compound & space group & case & method & result \\
\hline
VTiSi2 & Cmmm & under uniaxial strain of -1.5% in the [001] direction & DFT-LDA & atomic volume 13 A^3/atom \\
MoFeB & Fmmm & - & DFT (PBEsol) & D(E) averaged from about 0.4 eV below to about 0.4 eV above E_F 0.704 states/eV per atom; maximum site-projected spin moment 1.898 Bohr magnetons \\
Li8PbO6 & R-3 & (11-20) biaxial strain, ε = -3% & HSE06@PBE & calculated band-gap energy 4.2 eV \\
Sr2FeBiO6 & P4/mmm & on the lattice of Sr2FeNbO6 & DFT (PBEsol) & net magnetization 0.3 μB/atom \\